layered hexagonal (held flat) GaN with Be on 12.5% of the cation sites and Si on 12.5% of the cation sites, stress-free, one quasi-random Ga36Be6Si6N48 cell
functional: HSE06 on r²SCAN+rVV10 geometries
remark: not checked against measurements
energy relative to the wurtzite phase: 465.9 meV per formula unit

sphalerite-type Al0.75Sc0.25N with Mg and Si occupying 2.08% and 2.08% of the cation sublattice, respectively, zero pressure, one Al34Sc12SiMgN48 SQS
functional: r²SCAN+rVV10
remark: not checked against measurements
energy relative to the wurtzite phase: 102.2 meV per formula unit

sphalerite-type AlN with B and Gd occupying 12.5% and 12.5% of the cation sublattice, respectively, zero pressure, one Al36B6Gd6N48 SQS
functional: HSE06 on r²SCAN+rVV10 geometries
remark: not checked against measurements
energy relative to the wurtzite phase: 48.6 meV per formula unit

layered hexagonal (held flat) AlN with Zn on 12.5% of the cation sites and W on 4.17% of the cation sites, stress-free, one quasi-random Al40Zn6W2N48 cell
functional: r²SCAN
remark: not checked against measurements
energy relative to the wurtzite phase: 199.7 meV per formula unit

sphalerite-type AlN with Ga and Gd occupying 4.17% and 4.17% of the cation sublattice, respectively, zero pressure, one Al44Ga2Gd2N48 SQS
functional: LDA
remark: not checked against measurements
energy relative to the wurtzite phase: 46.1 meV per formula unit

rs-GaN with 4.17 cation% Sr and 4.17 cation% Zr, zero pressure, one Ga44Sr2Zr2N48 SQS
functional: GGA-PBEsol
remark: the same calculation in r2SCAN+rVV10 missed its lab check
energy relative to the wurtzite phase: 722.0 meV per formula unit

layered hexagonal (held flat) GaN with Fe on 4.17% of the cation sites, stress-free, one quasi-random Ga46Fe2N48 cell
functional: GGA-PBEsol
remark: not checked against measurements
energy relative to the wurtzite phase: 446.5 meV per formula unit

sphalerite-type AlN with B and Gd occupying 4.17% and 4.17% of the cation sublattice, respectively, zero pressure, one Al44B2Gd2N48 SQS
functional: LDA
remark: not checked against measurements
energy relative to the wurtzite phase: 50.9 meV per formula unit

zinc blende BeO with Zn on 16.7% of the cation sites, stress-free, one quasi-random Be40Zn8O48 cell
functional: HSE06 on r²SCAN+rVV10 geometries
remark: not checked against measurements
energy relative to the wurtzite phase: 11.3 meV per formula unit

rs-AlN with 16.7 cation% Be and 16.7 cation% Sn, zero pressure, one Al32Be8Sn8N48 SQS
functional: r²SCAN
remark: the same calculation in r2SCAN+rVV10 missed its lab check
energy relative to the wurtzite phase: 454.9 meV per formula unit

rock salt GaN with Zn on 25% of the cation sites and Ge on 25% of the cation sites, stress-free, one quasi-random Ga24Zn12Ge12N48 cell
functional: r²SCAN+rVV10
remark: this method missed its lab check
energy relative to the wurtzite phase: 765.4 meV per formula unit

zinc blende GaN with Zn on 37.5% of the cation sites and W on 12.5% of the cation sites, stress-free, one quasi-random Ga24Zn18W6N48 cell
functional: LDA
remark: not checked against measurements; a structure has almost no gap, so the k-mesh may be too coarse
energy relative to the wurtzite phase: -52.1 meV per formula unit

layered hexagonal Al0.75Sc0.25N co-doped with 8.33 cat% Ca and 8.33 cat% Hf, held flat, zero pressure, one Al28Sc12Hf4Ca4N48 SQS
functional: HSE06 on r²SCAN+rVV10 geometries
remark: not checked against measurements
energy relative to the wurtzite phase: 76.7 meV per formula unit

layered hexagonal AlN co-doped with 12.5 cat% Sr and 12.5 cat% Ge, held flat, zero pressure, one Al36Sr6Ge6N48 SQS
functional: r²SCAN
remark: not checked against measurements
energy relative to the wurtzite phase: 350.5 meV per formula unit

rs-Al0.67Sc0.33N with 8.33 cation% Zn and 8.33 cation% Ti, zero pressure, one Al24Sc16Ti4Zn4N48 SQS
functional: LDA
remark: the same calculation in r2SCAN+rVV10 missed its lab check
energy relative to the wurtzite phase: -33.4 meV per formula unit

sphalerite-type AlN with Mg and Ge occupying 8.33% and 8.33% of the cation sublattice, respectively, zero pressure, one Al40Mg4Ge4N48 SQS
functional: r²SCAN
remark: not checked against measurements
energy relative to the wurtzite phase: 27.6 meV per formula unit

layered hexagonal GaN co-doped with 16.7 cat% Mg and 16.7 cat% Ge, held flat, zero pressure, one Ga32Mg8Ge8N48 SQS
functional: r²SCAN+rVV10
remark: not checked against measurements
energy relative to the wurtzite phase: 407.7 meV per formula unit

planar-constrained layered hexagonal phase of Al0.67Sc0.33N with 2.08% of the cations replaced by Zn and 2.08% of the anions by O, zero pressure, one Al31Sc16ZnN47O SQS
functional: r²SCAN+rVV10
remark: not checked against measurements
energy relative to the wurtzite phase: 74.1 meV per formula unit

sphalerite-type AlN with B and La occupying 12.5% and 12.5% of the cation sublattice, respectively, zero pressure, one Al36B6La6N48 SQS
functional: HSE06 on r²SCAN+rVV10 geometries
remark: not checked against measurements
energy relative to the wurtzite phase: 44.7 meV per formula unit

sphalerite-type ZnO with Li and B occupying 25% and 25% of the cation sublattice, respectively, zero pressure, one Zn24Li12B12O48 SQS
functional: r²SCAN
remark: not checked against measurements
energy relative to the wurtzite phase: 11.3 meV per formula unit

layered hexagonal (held flat) Al0.75Sc0.25N with P on 4.17% of the anion sites, zero pressure, one Al36Sc12P2N46 SQS
functional: LDA
remark: not checked against measurements
energy relative to the wurtzite phase: 142.2 meV per formula unit

layered hexagonal AlN co-doped with 8.33 cat% Li and 8.33 cat% V, held flat, zero pressure, one Al40Li4V4N48 SQS
functional: HSE06 on r²SCAN+rVV10 geometries
remark: not checked against measurements; a structure wasn't relaxed in its final electronic state; a structure has almost no gap, so the k-mesh may be too coarse
energy relative to the wurtzite phase: 76.6 meV per formula unit

layered hexagonal (held flat) GaN with Sb on 16.7% of the cation sites, stress-free, one quasi-random Ga40Sb8N48 cell
functional: GGA-PBEsol
remark: not checked against measurements
energy relative to the wurtzite phase: 370.7 meV per formula unit

layered hexagonal (held flat) ZnO with Se on 8.33% of the anion sites, fully relaxed Zn48O44Se4 supercell
functional: LDA
remark: not checked against measurements
energy relative to the wurtzite phase: 183.8 meV per formula unit